DFT results

Formula & System & Method & Minimum Ti-Ni distance [Å] & Minimum Ti-Al distance [Å] & Bader-analysis charge state of the titanium solute (negative = electrons gained) [e] & Grain boundary expansion relative to the clean boundary, measured along the boundary normal [Å] \\
\hline
Ti-for-Al substitution at the Σ7 [$\bar{1}$11] (321) symmetrical tilt GB of NiAl (CsCl prototype) & with 1.09 solute atoms per square nanometre & r2SCAN & 2.44 & 2.73 & 1.41 & 0.01 \\